First-principles data

HSE06 on r2SCAN geometries gives a Ga atom (bonded to 5 O; 3.83 Å from the defect) at an O vacancy holding two H (charge 0; as two H on metals; the missing O was bonded to 1 In, 1 Ga and 2 Zn; nearest metals In at 1.9 Å, Ga at 2.0 Å, Zn at 2.1 Å, Zn at 2.2 Å and Zn at 3.6 Å) in amorphous phase of In-Ga-Zn-O with 2:1:1 cation stoichiometry (remark: such values missed their lab check; a learned potential made the glass) a ⁷¹Ga quadrupole coupling constant (C_Q) of -15.0 MHz.